{"compound": "H-decorated O vacancy near the interface of amorphous ZrO₂ on amorphous Al₂O₃", "system": "0.6 Å into the a-ZrO₂ from interface 1", "method": "HISS", "remark": "one site in one model; a metastable level in HSE06; the passivant doesn't stay bonded at the defect; a nearby site is lower; a lower state of another sort isn't counted; includes a wider rearrangement of the stack; its depth differs with its charge; the same calculation in HSE06 missed its lab check", "(+3/+2) charge transition level above the a-ZrO₂ VBM [eV]": 4.59, "(+2/+1) charge transition level above the a-ZrO₂ VBM [eV]": 2.54}
{"compound": "near-interface oxygen vacancy in a-ZrO₂/a-SiO₂", "system": "d = 5.7 Å from interface 2 into a-ZrO₂, local coordination 3 × Zr", "method": "TASK", "remark": "one site in one model; the same calculation in HSE06 missed its lab check", "(+1/0) charge transition level above the a-ZrO₂ VBM [eV]": 3.14}